First-principles data

| crystal | symmetry | system | functional | remark | result |
|---|---|---|---|---|---|
| N_O point defect close to the interface of amorphous SiO2 on amorphous InGaZnO4 | - | 1.3 Å into the amorphous InGaZnO4 from interface 1 | TASK | one site in one model; includes a wider rearrangement of the stack; an unsure charge correction; the same calculation in HSE06 missed its lab check | E(+5/0) − E_V, with E_V of amorphous InGaZnO4 1.14 eV; E(+5/-1) − E_V, with E_V of amorphous InGaZnO4 1.17 eV |
| fluorinated monoclinic HfO2(-111), with 18.3 F per nm² | - | band of the Hf-F stretch of F bonded to two Hf (mixed with the skeletal bend at Hf bonded to four F and three O; skeletal bend at Hf bonded to three F and four O; the lower in wavenumber of 2 such; 3 modes per cell), 1.3 nm² cell | rev-vdW-DF2 | such values missed their lab check in r2SCAN+rVV10; less sure, as it couples to atoms that were held | harmonic vibrational frequency (intensity-weighted average) 368 cm^-1 |
| a-In–Ga–Zn–O with cation ratio In:Ga:Zn = 1:3:2 | - | O atom (bonded to 2 In and 2 Ga; 2.93 Å from the defect) at interstitial H (charge +1; as a hydroxyl; nearest metals Ga at 2.5 Å, Ga at 2.5 Å, Ga at 3.3 Å, Zn at 3.4 Å and Ga at 3.5 Å) | r²SCAN | such values missed their lab check; a learned potential made the glass | ¹⁷O quadrupolar coupling constant C_Q 0.91 MHz; quadrupole asymmetry parameter η 0.63 |
| Ru(0001)-(1×1)-H with H in all fcc hollows | - | O atom (in a molecule with no bond to the surface; bonded to C and Hf; O-C 1.39 Å, O-Hf 1.90 Å) of intact adsorbed Hf(OMe)4, coverage 0.99 per nm² | r²SCAN ΔSCF on r²SCAN+rVV10 geometries | its lab check passed, but had no case like this; the hole is probably overscreened in this small cell | binding energy of the O 1s photoemission line (zero at the Fermi level, calibrated using one measured line) 532.32 eV |
| bare GaAs(110) | - | C atom (in C4H10Ga; bonded to 2 H, C and Ga; one of 2 alike) of reacted GaEt3 (split into C4H10Ga (on As) and C2H5 (on Ga)), coverage 0.74 per nm² | r²SCAN on r²SCAN+rVV10 geometries | other products may be lower | ground-state Bader charge of C -0.33 e; C Bader charge (core-hole state, incl. hole charge) -1.15 e; core-hole-induced increase in the adsorbate's Bader electron count (overestimates CT) 0.31; difference between the highest and lowest initial-state C 1s shifts of like atoms 0.30 eV |
| amorphous Ga2O3 | - | O atom (bonded to 3 Ga; 3.31 Å from the defect) at an O vacancy holding one H (charge -1; as H on metal; the missing O was bonded to 3 Ga; nearest metals Ga at 1.6 Å, Ga at 1.9 Å, Ga at 2.1 Å, Ga at 3.2 Å and Ga at 3.4 Å) | r²SCAN | such values missed their lab check; a learned potential made the glass; metals trap two of the electrons | ¹⁷O quadrupolar coupling constant C_Q 5.99 MHz; quadrupole asymmetry parameter η 0.79 |
| CHCHCCHCH* + O* → CHCHCCHC* + OH* on Rh(100) | - | - | harmonic transition-state theory on rev-vdW-DF2 | this method missed its lab check on barriers | log10(k_f/s⁻¹) at 200 °C, per site at unit coverages 5.5; log10(k_f/s⁻¹) at 300 °C, per site at unit coverages 6.7; log10(k_f/s⁻¹) at 400 °C, per site at unit coverages 7.6; log10 of the reverse reaction rate per site in s⁻¹ at unit coverages and 300 °C 9.8 |
| the reaction MoO2Cl2* → MoOCl2* + O* on Si-terminated Mo3Si(110) precovered with 17.7 Mo per nm² | - | 1.35 nm² cell | optB88-vdW//rev-vdW-DF2 | the same calculation in rev-vdW-DF2 missed its lab check on clean surfaces' barriers; an adsorbed state may be short-lived; it may split as it lands; the barrier may be far too high, as the path may not begin at the reactant's lowest pose | transition-state energy relative to the adsorbed reactant 0.50 eV |
| (101)-oriented α-cristobalite SiO2 with 4.9 single surface silanol groups per square nanometer | - | etch step (*O)3SiF + HF(g) → (*O)2SiF2 + *OH (HF breaking the Si-O back bond; biaxially strained by -4%), 1.50 nm² cell | transition-state theory on HSE06-D3(BJ)//r²SCAN+rVV10 with a ωB97M-V cluster correction | r2SCAN+rVV10 missed its lab check on barriers | log10(r/s⁻¹) for barrier crossing per vacant site from the gas at 1 Torr and 250 °C -8.0; log10(r/s⁻¹) for barrier crossing per vacant site from the gas at 1 Torr and 600 °C -3.7; common logarithm of the rate coefficient in s⁻¹ for crossing the barrier from the adsorbed state at 25 °C -15.9; common logarithm of the rate coefficient in s⁻¹ for crossing the barrier from the adsorbed state at 250 °C -3.8; common logarithm of the rate coefficient in s⁻¹ for crossing the barrier from the adsorbed state at 600 °C 2.7 |
| amorphous In-Ga-O with In:Ga = 1:2 | - | O atom (bonded to 1 In and 2 Ga; 3.28 Å from the defect) at interstitial H (charge +1; as a hydroxyl; nearest metals Ga at 2.3 Å, Ga at 2.5 Å, Ga at 2.6 Å, In at 2.8 Å and In at 2.9 Å) | r²SCAN | such values missed their lab check; a learned potential made the glass | ¹⁷O quadrupolar coupling constant C_Q 4.91 MHz; quadrupole asymmetry parameter η 0.41 |
| amorphous In-Ga oxide (In:Ga = 3:1) | - | O atom (bonded to 3 In and 1 Ga; 3.70 Å from the defect) at interstitial H (charge +1; as a hydroxyl; nearest metals Ga at 2.5 Å, In at 2.5 Å, Ga at 2.7 Å, In at 2.7 Å and Ga at 3.0 Å) | r²SCAN | such values missed their lab check; a learned potential made the glass; includes a lasting rearrangement of the glass | ¹⁷O quadrupolar coupling constant C_Q 2.92 MHz; quadrupole asymmetry parameter η 0.66 |
| vapor-phase protonolysis MeCpRh(chd) + CH3CH2OH → Rh(CH3CH2O)(chd) + MeCpH | - | MeCpH: 1-methylcyclopentadiene, chd: 1,3-cyclohexadiene | PW6B95-D3(BJ)//ωB97X-D3(BJ) | the same calculation in ωB97M-V missed its lab check on activation energies; the saddle lies below the separated products | enthalpy barrier at 298 K with respect to the free reactants on the singlet potential energy surface 135.3 kJ mol⁻¹ |
| Si(100)(2×1) with two H atoms per dimer (one on each Si) | - | etch step (*Si)2(*SiH)Si• + SF6(g) → (*Si)2(*SiH)SiF + SF5(g) (the dangling bond taking F from SF6), 1.18 nm² cell | transition-state theory on RPBE//r²SCAN+rVV10 | r2SCAN+rVV10 missed its lab check on barriers; semilocal DFT tends to lower or remove radicals' barriers | log10(r/s⁻¹) for barrier crossing per vacant site from the gas at 1 Torr and 25 °C 1.0; log10(r/s⁻¹) for barrier crossing per vacant site from the gas at 1 Torr and 250 °C 2.2; log10(r/s⁻¹) for barrier crossing per vacant site from the gas at 1 Torr and 600 °C 3.1 |
| CH4 adsorbate on a bare m-ZrO2(001) slab | - | coverage 0.93 per nm², intact | r²SCAN+rVV10 | the surface is metastable, as it has a lower form | shortest H(adsorbate)-Zr(surface) bond length 2.63 Å; largest C-H bond length change, adsorbed minus free molecule 0.008 Å |
| amorphous Ga-Zn-O with Ga:Zn = 1:5 | - | O atom (bonded to 1 Ga and 3 Zn; 3.54 Å from the defect) at interstitial H (charge +1; as a hydroxyl; nearest metals Zn at 2.4 Å, Zn at 2.6 Å, Zn at 3.1 Å, Ga at 3.1 Å and Zn at 3.1 Å) | HSE06 on r²SCAN geometries | such values missed their lab check; a learned potential made the glass | ¹⁷O quadrupolar coupling constant C_Q 1.81 MHz |
| the reaction Ir(cod)(Cp)* → Ir(cyclo[CCH2CH2CHCHCH2CH2CH])(Cp)* + H* on Ir(111) precovered with 1.2 (Cp) per nm² | - | 1.61 nm² cell, cod: 1,5-cyclooctadiene | harmonic transition-state theory on optB88-vdW//rev-vdW-DF2 | the same calculation in rev-vdW-DF2 missed its lab check on clean surfaces' barriers; any barrier to entering the layer is left out; may be too fast, as any rise to the separated fragments isn't counted | base-10 logarithm of the reaction probability per incident gas molecule at 300 °C, if not blocked by the layer -0.2 |
| GeO2 in non-crystalline form | - | one H2O molecule, at one cell's lowest site, centred 2.4 Å from the nearest atom of the undisturbed glass, closest contact H to O 1.77 Å | PBE0-D3(BJ) on r²SCAN+rVV10 geometries | not checked against measurements; a learned potential made the glass | solution energy (relative to the free gas, negative if bound) -0.77 eV |
| (001) face of bare monoclinic WO3 | - | ordered monolayer of C6H6O (R-OH → RO* + H*, R = phenyl, H* on a surface anion), 1.84 molecules per nm², 1 per cell | r²SCAN+rVV10 on rev-vdW-DF2 geometries | not checked against measurements; protons moved, so the layer isn't quite the equation's product | grafting energy per molecule from the vapour onto the ungrafted surface (favourable when negative) -1.28 eV |
| dissociation of adsorbed BH3 into adsorbed BH2 and H on N(CH3)2-precovered Mo(321) (3.6 N(CH3)2 per nm²) | - | 1.11 nm² cell | harmonic transition-state theory on RPBE//rev-vdW-DF2 | any barrier to entering the layer is left out | base-10 logarithm of the reaction probability per incident gas molecule at 300 °C, if not blocked by the layer 0.0 |
| ligand-exchange equilibrium [Ce(H2O)8]³⁺ + C3H6NO3⁻ ⇄ [Ce(C3H6NO3)(H2O)6]²⁺ + 2 H2O in aqueous medium | - | ligand, in any protonation state: L-serinate | PBE0-D3(BJ)/SMD//B3LYP-D4 with no outer waters | the same calculation in ωB97M-V/SMD missed its lab check; the method's mean absolute error on like measurements is 10.0 log units | log10 of the association constant at 25 °C 10.8 |
| aqueous complexation of [Ce(H2O)8]³⁺ with the dianion C4H5NO4²⁻ yielding [Ce(C4H5NO4)(H2O)6]⁺ plus 2 H2O | - | ligand, in any protonation state: iminodiacetate | r²SCAN-D4/SMD//B3LYP-D4 with no outer waters | the same calculation in ωB97M-V/SMD missed its lab check; the method's mean absolute error on like measurements is 10.1 log units; a structure keeps a stray imaginary mode; Ce's f orbital was held fixed, which can move it by several kJ/mol | log10 of the association constant at 25 °C 17.3 |
| CN4Si2 | Aea2 | Sc_C | r²SCAN | a lower state may be missing | no. of unpaired e⁻ (charge -3) 0.0 |
| initially clean Ge(100)-p(2×2) with buckled dimers after adsorption of 7.8 I atoms per nm² | - | reaction 1/2 I2(g) → I(surface), 1.28 nm² cell | rev-vdW-DF2//r²SCAN+rVV10 | r2SCAN+rVV10 missed its lab check on metals; a rebuilt layer, which a real surface needn't reach | mean differential reaction energy over the range from zero to this coverage -1.16 eV; avg. reaction energy, initial coverage 6.2 nm⁻², final coverage as stated -0.31 eV |
| perovskite CaTiO3 with 4 Nd for Ca and 4 Al for Ti in 8 formula units | - | one quasi-random cell, stress-free | PBEsol | not checked against measurements; the perovskite cell's tilts and polarity may come from its cation order | relative energy ΔE referenced to 0.5 perovskite CaTiO3 and 0.5 perovskite NdAlO3 58.5 meV per formula unit |
| H3PO4/H3O⁺ pathway for Si–N cleavage of the SiO_xN_y model cluster Si(OSiH3)(NH2)2-NHSiH3 in water | - | 3 further explicit waters, etchant at 1 mol/L, its parts already together, an alternative to the lowest path found, associative path | PBE0-D3(BJ)/SMD//B3LYP-D4 | this method missed its lab check; ωB97M-V's Si-N barriers are far below those from measured etch rates | effective activation Gibbs energy at 25 °C (maximum rise above the lowest preceding minimum, reactants included) 42.5 kJ mol⁻¹ |
| gas-phase dissociative ionization e⁻ + YH(tBu)2 → YH(tBu)⁺ + tBu + 2 e⁻ | - | - | B2GP-PLYP-D3(BJ)//ωB97X-D3(BJ) | not checked against measurements | thermochemical threshold E_th(0 K) 7.91 eV |
| hydroxylated bixbyite Y2O3(111) slab carrying 3.1 bridge-bonded OH per nm² | - | loss peak (mostly the O-H stretch of OH bonded to three Y) in the infrared difference spectrum (after less before, reacting groups only, field normal to the surface, 20 cm-1 line width) of the step O-H* + SiMe3(NMe2) → O-SiMe3* + HNMe2, 1.9 nm² cell | r²SCAN+rVV10 | not checked against measurements; the product may have lower forms | IR intensity loss per cell (equivalent single line of the same peak height) 6.1 km/mol |
| hexagonal GaN | - | Ge_Ga–Vac_Ga center, net spin 2 μB at charge 0 and 1 μB at charge -1 | HSE06 | - | acceptor level (0/−1) above E_v 1.46 eV; acceptor level (0/−1) below E_c 1.75 eV |
| clean (010) face of orthorhombic NiSi (Pnma, shortest axis b) | - | C atom (bonded to H and 2 C, and to Ni of the surface) of intact adsorbed Ru(EtCp)2, coverage 0.44 per nm² | r²SCAN ΔSCF on r²SCAN+rVV10 geometries | not checked against measurements; the thin slab distorts; the surface is metastable, as it has a lower form; partly dissociated, with a bond stretched by over 18% | carbon 1s core-electron binding energy plus the adsorbate-free surface's work function, relative to C bonded to H, 2 C and Ru in gas-phase bis(ethylcyclopentadienyl)ruthenium(II) (1.43, 1.43 and 2.18 Å from its heavy neighbours) -0.99 eV; initial-state part of the C 1s shift (relative to C bonded to H, 2 C and Ru in gaseous Ru(EtCp)2, 1.43, 1.43 and 2.18 Å from its heavy neighbours, after adding the adsorbate-free surface's work function) 1.35 eV; final-state (screening) part of the C 1s shift (relative to C bonded to H, 2 C and Ru in gaseous Ru(EtCp)2, 1.43, 1.43 and 2.18 Å from its heavy neighbours, after adding the adsorbate-free surface's work function) -2.34 eV |
| reaction Al(CH3CH(CH2)CH3)(EtCp)* → Al(CH3CH(CH2)CH3)* + (EtCp)* on Al-terminated Ni2Al3(10-11) | - | - | optB88-vdW//rev-vdW-DF2 | the same calculation in rev-vdW-DF2 missed its lab check; an adsorbate's ring lies on the surface, and has nearly left its metal; no saddle, as the path falls straight to the products | barrier along the proposed path, relative to the adsorbed reactant 0.18 eV |
| Al | Fm-3m | hafnium diffusion by exchange with a vacancy, on Al's site, paired with a vacancy of Al | r²SCAN | - | magnetic moment of Hf at the transition state 0 μB; saddle-point relaxation volume 1.8 Å^3; shortest Hf-Al interatomic distance at the saddle point 2.71 Å |
| gaseous SbMe2(OSiMe3) | - | name: dimethyl(trimethylsiloxo)antimony | G0W0@ωB97X-D3(BJ)//ωB97X-D3(BJ) | not checked against measurements | ionisation energy of occupied level 14, counted from the highest, degenerate levels grouped 22.7 eV; ionisation energy of occupied level 15, counted from the highest, degenerate levels grouped 29.0 eV |